First-principles data

Q: What does HISS give for In_Hf in ferroelectric orthorhombic HfO2 (spin-polarized, total moment 2 μB at charge state +1 and 1 μB at charge state 0) (remark: the same atoms are lower as another defect; such values missed their lab check)?
A: The structural relaxation energy of the q = +1 state from the atomic positions of the q = 0 state is 1.34 eV, the dimensionless Huang–Rhys coupling constant S for the defect relaxing in charge state +1 from its charge 0 geometry is 42, the effective phonon energy ħΩ in charge state +1, along the +1/0 configuration coordinate is 27 meV, the structural relaxation energy of the q = 0 state from the atomic positions of the q = +1 state is 1.46 eV, the dimensionless Huang–Rhys coupling constant S for the defect relaxing in charge state 0 from its charge +1 geometry is 43 and the effective phonon energy ħΩ in charge state 0, along the +1/0 configuration coordinate is 29 meV.

Q: What does r2SCAN ΔSCF on HSE06 geometries give for an O atom (bonded to 3 Al at 1.81 to 1.87 Å; 2.6 Å from the defect's centre; 1.5 Å into the amorphous Al2O3 from the interface) at an O vacancy with added F (charge +1; 1.0 Å into the amorphous InGaZn4O7 from the interface) in a stack of non-crystalline Al2O3 layer over a non-crystalline InGaZn4O7 underlayer (remark: atoms' shifts narrowly missed their lab check; one small model of the interface; includes a wider rearrangement of the stack)?
A: The O 1s core-level shift relative to the same atom in the defect-free structure is 1.18 eV.

Task: estimate the DFT (LDA) result for wurtzite AlN with In on 12.5% of the cation sites and La on 12.5% of the cation sites (stress-free, one quasi-random Al36In6La6N48 cell, uniform polarization reversal through the layered hexagonal structure) (remark: the same calculation in r2SCAN+rVV10 missed its lab check; real films switch at far lower fields).
Answer: intrinsic coercive field from max. dE/dP along the path, forward switching 29.0 MV/cm and intrinsic coercive field from max. dE/dP along the path, backward switching 28.2 MV/cm

Q: What does PBEsol ΔSCF on r2SCAN+rVV10 geometries give for a C atom (in C5H5; bonded to H and 2 C; one of 4 alike) of the adsorbed product of the step RuCp2 → Ru(C5H5)* + C5H5* on clean Al(111) surface (surface coverage 0.91 nm⁻²) (remark: its lab check passed, but had no case like this; the product may have lower forms)?
A: The C 1s core-level binding energy (CLBE, Fermi-level reference, aligned to one measured peak) is 284.25 eV.

Task: estimate the harmonic transition-state theory on rev-vdW-DF2 result for the reaction Ir(EtCp)(chd)* → Ir(chd)* + (EtCp)* on Ir(111) precovered with 5.6 CO per nm² (1.61 nm² cell, chd: 1,3-cyclohexadiene) (remark: this method missed its lab check on clean surfaces' barriers; any barrier to entering the layer is left out; DFT didn't follow the whole path; the saddle is mainly another motion than the bond's breaking; may be too fast, as any rise to the separated fragments isn't counted).
Answer: log10 of the reactive uptake coefficient at 300 °C, excluding site blocking by the layer -1.4

Q: What does G0W0@ωB97X-D3(BJ)//ωB97X-D3(BJ) give for gaseous PH2(iPr) (name: isopropylphosphine)?
A: The binding energy of occupied level 7, counted from the highest, with levels of like energy grouped is 14.5 eV, the binding energy of occupied level 8, counted from the highest, with levels of like energy grouped is 15.2 eV, the binding energy of occupied level 9, counted from the highest, with levels of like energy grouped is 15.8 eV and the binding energy of occupied level 10, counted from the highest, with levels of like energy grouped is 18.7 eV.

Q: What does optB86b-vdW on r2SCAN geometries give for vacancy-mediated Li diffusion in tetragonal N3 Nb4 (I4/mmm) (substitutional on the Nb site, paired with V_Nb) (remark: the same calculation in r2SCAN missed its lab check)?
A: The activation energy of diffusion at a fixed vacancy concentration is 3.40 eV.

Q: What does r2SCAN+rVV10 give for the band of the Si-H stretch of SiH bonded to Ge and two Si (one mode per cell) at the reacting site after the step Ge2H6(g) → Ge2H5* + H* (at the two atoms of one dimer (bare Si and bare Ge)) on clean Si(001)-(2×1) surface (2.4 nm² supercell) (remark: the product may have lower forms)?
A: The harmonic frequency is 2155 1/cm, the ν_anh (Morse estimate) is 2075 1/cm and the harmonic band position after H → D exchange is 1550 1/cm.

Q: What does DFT-HSE06 give for F_O–Ga_Al in alpha-Al2O3 (charge 0, spin 1/2, about C1 symmetry, nucleus: O with 3 Al at 1.82 to 1.94 Å and 1 Ga at 1.93 Å, 1.93 Å from the atom with the most spin) (remark: this charge is never the stable one)?
A: The smallest-magnitude principal value of the ¹⁷O hyperfine tensor is -92.5 MHz, the principal component of A(¹⁷O) with the second-largest magnitude is -92.5 MHz, the principal component of A(¹⁷O) with the largest absolute value is -132 MHz and the core correction A_1c to the ¹⁷O Fermi-contact hyperfine coupling is 9.27 MHz.

Q: What does DFT-HSE06 give for Br interstitial migration in rutile GeO2 (path: the lowest for long-range travel, charge -1) (remark: a rival form or path lies close; not checked against measurements)?
A: The lowest principal value of the migration dipole tensor, P_saddle − ⟨P_ground⟩ with the ground state averaged over its orientations (positive when it dilates the lattice) is -14.0 eV, the ΔP_2 (ΔP_1 ≤ ΔP_2 ≤ ΔP_3), principal values of the saddle-point elastic dipole minus the orientation-averaged ground-state dipole, positive = expansive is 3.4 eV and the largest principal value of the saddle-point elastic dipole tensor relative to the orientationally averaged ground-state dipole tensor (positive for lattice expansion) is 5.8 eV.

Q: What does RPBE on rescaled r2SCAN geometries give for S bound to a monovacancy in cubic Pt (Fm-3m) (remark: not checked against measurements; run without spin, though r2SCAN would give the crystal moments; the small cell strains the interstitial, raising its energy)?
A: The log10 of the vacancy-to-host-atom ratio at which half of the sulfur is trapped at 100 °C is -25.8, the log10 of the vacancy-to-host-atom ratio at which half of the sulfur is trapped at 400 °C is -14.8 and the log10 of the vacancy-to-host-atom ratio at which half of the sulfur is trapped at 800 °C is -9.7.

Q: What does TASK on r2SCAN geometries give for BN in the cubic F-43m structure with 3.12% of the B atoms replaced by C (2.7×10²¹ cm⁻³) (periodically repeated neutral impurity with 3m point symmetry, at the pure host's r2SCAN lattice constants, SOC not included) (remark: not checked against measurements)?
A: The VBM energy of the doped crystal relative to the pristine VBM, after alignment at the host cores is 0.053 eV, the valence-band-edge spectral weight after doping is 89 %, the projection of the VBM state onto C is 0.6 % and the valence band edge spin splitting (minority minus majority) is 0.056 eV.

Q: What does RPBE//rev-vdW-DF2 give for CH2CHCHCH adsorbed on Al-terminated Ni2Al3(10-11) (remark: the same calculation in rev-vdW-DF2 missed its lab check)?
A: The formation energy w.r.t. CH4(g) + H2(g) is 4.27 eV.

Task: estimate the rev-vdW-DF2 result for Hf(N(CH3)2)2CpN adsorbed on Hf/N-terminated HfN(100).
Answer: d_min(Hf–N), adsorbate Hf to surface N 2.48 Å, shortest Hf_ads–Hf_surf distance 3.15 Å, d_min(N–Hf), adsorbate N to surface Hf 1.98 Å, d_max(Hf-N) within the adsorbate 2.44 Å, C–N bond distance in the adsorbate 1.47 Å and d_max(Hf-C) within the adsorbate 2.69 Å

Task: estimate the LC-ωPBE-D3(BJ)/SMD//B3LYP-D4 result for the aqueous cleavage of the Si-O bond of Si(OH)3-OAs(OH)2 (a cluster model of arsenic-doped oxide) by HF2⁻ with NH4⁺ (with 3 extra water molecules treated explicitly, 1 mol L⁻¹ preassembled etchant, via an associative pathway) (remark: this method missed its lab check; the change with temperature is unreliable).
Answer: log10 of the pseudo-first-order Eyring rate constant per bond in s⁻¹ at 80 °C and 1 mol/L preassociated etchant 4.3

Task: estimate the r2SCAN+rVV10 result for Mg/W co-doped zinc-blende AlN (12.5% Mg and 4.17% W, as fractions of cation sites) (cell and ions relaxed to zero stress, single Al40Mg6W2N48 SQS cell).
Answer: cell volume divided by the number of cation sites 21.66 Å³